DFT results

We ran SevenNet-0 (machine-learned potential) on CaPd5 [P6/mmm] (-0.8% biaxial strain in the (0001) plane) and found that its strain energy is 1.245 meV per atom and its mean in-plane normal stress in the tension-positive convention is -1.372 GPa.
When BaBr2Cl4Cs2Sn [I4/mmm] is calculated with rev-vdW-DF2 (remark: without LO-TO splitting), the ω_max(Γ) is 246 cm-1.
When O8Si3Ti [P-4] is calculated with GGA-PBE, the formation energy is -2.82 eV atom⁻¹.
We ran LDA on the W-Rh-Cd compound WRhCd2 [Fm-3m] (on the lattice of MnRhCd2) and found that its density of states N(E) averaged over approximately E_F ± 0.2 eV is 1.968 states/eV per atom and its average Fermi velocity is 1.549 10⁵ m/s.
We ran LDA on lithium tantalum niobium oxide (Li2TaNbO6) [C2] (-0.75% biaxial strain in the (001) plane) and found that its longest Nb bond length in the first coordination shell is 2.003 angstrom and its strain perpendicular to the (001) plane is -0.084 %.
When the Mn-Fe compound MnFe2 [C2/m] (+1.5% biaxial strain in the (001) plane, other dimensions held) is calculated with GGA-PBEsol (remark: doubtful), the strain energy is 8.241 meV per atom.
We ran GGA-PBEsol on CGeSn2 [P6_3mc] (+2% biaxial strain in the (0001) plane, other dimensions held) and found that its avg. NN distance r_NN is 2.337 angstrom, its smallest first-neighbour distance of carbon is 2.205 angstrom and its longest C bond length in the first coordination shell is 2.374 angstrom.
We ran HSE06@PBE on barium lead zirconium oxide (BaPbZr2O6) [Pmm2] (-1.5% biaxial strain in the (001) plane) and found that its calculated direct gap E_g,dir is 5.066 eV.